1. NH₂/NH-terminated β-Si₃N₄(0001) (6.0 and 6.0 nm⁻², respectively), reaction N-Ta(NtBu)(NEt2)2* + NH3 + NH3 → N-Ta(NtBu)(NH2)(NEt2)* + HNEt2 + NH3 (co-reactant's ligand exchange; following N-H* + Ta(NtBu)(NEt2)3 → N-Ta(NtBu)(NEt2)2* + HNEt2; the grafted Ta is bonded to one NH of the surface), 1.50 nm² surface cell: r2SCAN+rVV10 length of the newly formed Ta–N bond in the product 1.98 angstrom